When a complex of an O dopant on a N site and an Al dopant on a Ga site (O_N–Al_Ga) in wurtzite GaN (space group No. 186) (net charge +1 e) is calculated with DFT-r2SCAN (remark: such values missed their lab check, which had only other elements), the mean initial-state Ga 2p binding energy shift of 3 atoms at 2.6 Å from the defect centre, relative to the pristine crystal is 0.89 eV, the mean initial-state Ga 2p binding energy shift of 2 atoms at 3.3 Å from the defect centre, relative to the pristine crystal is 0.34 eV, the mean initial-state Ga 2p binding energy shift of 2 atoms at 3.7 Å from the defect centre, relative to the pristine crystal is 0.32 eV and the mean initial-state Ga 2p binding energy shift of 2 atoms at 4.0 Å from the defect centre, relative to the pristine crystal is 0.32 eV. When a complex of a N dopant on an O site and a C dopant on an O site (N_O–C_O) in monoclinic Ga2O3 (q = +1, 3-fold coordinated O site, host O–Ga bond lengths 1.84–1.94 Å) is calculated with DFT-r2SCAN (remark: such values missed their lab check, which had only other elements), the Ga 2p binding energy shift from the defect-free crystal in the initial-state approximation, for one atom 2.3 Å from the defect centre (lower value of 2 site types at this distance) is 0.21 eV, the Ga 2p BE(defective) − BE(pristine), initial state only, single atom, higher-valued of 2 kinds of site at 2.3 Å from the defect centre is 0.38 eV, the Ga 2p binding energy shift from the defect-free crystal in the initial-state approximation, for one atom 2.4 Å from the defect centre (lower value of 2 site types at this distance) is 0.23 eV, the Ga 2p BE(defective) − BE(pristine), initial state only, single atom, higher-valued of 2 kinds of site at 2.4 Å from the defect centre is 0.46 eV, the mean initial-state Ga 2p binding energy shift of 2 atoms at 3.1 Å from the defect centre, relative to the pristine crystal is 0.28 eV and the mean initial-state Ga 2p binding energy shift of 2 atoms at 3.5 Å from the defect centre, relative to the pristine crystal is 0.85 eV.